First-principles data

compound & symmetry & case & functional & remark & result & experimental value \\
\hline
Hf4CNS2 & P-31m, No. 162 & - & DFT (PBE) & - & energy relative to the P-3m1 order -14.76 meV/atom & - \\
Cs2AgSbI6 & P4/mmm, No. 123 & - & MACE-MPA-0 (machine-learned potential) & - & bulk modulus 15 GPa & - \\
L12 Pt3Mn & Pm-3m, No. 221 & ISPIN = 1 & DFT (PBE) & - & lattice constant a 3.869 Å; density 18.35 g/cm³; mean distance to the nearest neighbour 2.736 Å & Pt3Mn (cP4, Pm-3m): a = 3.9 Å \\
Mn2STe & R-3m & - & DFT (PBE) & - & mean Fermi velocity 2.376 10⁵ m/s; largest spin moment on one atom 3.611 μB & - \\
CoNi2Cu & P4mm, No. 99 & biaxial ε_∥ = -3%, (001) plane & MACE-MPA-0 (machine-learned potential) & - & volume 10.9 Å³/atom & - \\
L12 LaPb3 & Pm-3m & - & MACE-MPA-0 (machine-learned potential) & without LO-TO splitting & top optical phonon 103 cm-1 & - \\
Sn3GeSi2N8 & Pm, No. 6 & external pressure of 2 GPa & HSE06@PBE & - & calculated band gap 2.60 eV & - \\
Mg3CdF8 & C2/m, No. 12 & - & DFT (PBEsol) & - & mean distance from the Cd site to its 6 nearest neighbours 2.214 Å & - \\
B2 RhAl & - & - & LAK & - & volume 13.6 Å³/atom & - \\
ScAlN2 & P3m1, No. 156 & - & mBJ & - & calculated smallest direct gap 4.144 eV & - \\
Ba3ZrTi2O9 & Pmm2 & +3.6% biaxial strain in the (001) plane & GLLB-SC & - & mean electron mass 1.25 m_e & - \\
CdSnS2 & P4mm & - & rev-vdW-DF2 & - & energy of formation -0.37 eV/atom & - \\